First-principles data

Compound  Space group  Case  Functional  Surface energy [J/m2]
yttrium sesquichloride (Y₂Cl₃)  C2/m  (403̄) surface plane  r²SCAN  0.12